Calculated properties

An O atom (bonded to 1 In and 2 Ga; 3.93 Å from the defect) at interstitial H (charge -1; as a hydroxyl; nearest metals In at 2.4 Å, In at 2.5 Å, In at 2.6 Å, Ga at 2.8 Å and In at 3.1 Å) in amorphous oxide of In and Ga in the atomic ratio 2:1 was studied in r2SCAN (remark: such values missed their lab check; a learned potential made the glass; the structure isn't a minimum in HSE06; it may ionize in a larger cell; metals trap two of the electrons, and in HSE06 such forms are almost never as stable as charge +1), where its ¹⁷O quadrupole coupling C_Q (eQV_zz/h) equals 4.12 MHz and its η_Q equals 0.41.
Within LAK on r2SCAN geometries, an O atom (bonded to 4 In at 2.08 to 2.47 Å) in amorphous InGaZnO_x (In/Ga/Zn molar ratio 2/1/1) (quenched structure 1, no defects) (remark: such values missed their lab check; a learned potential made the glass) is found to have a ¹⁷O quadrupole coupling C_Q (eQV_zz/h) of 2.52 MHz.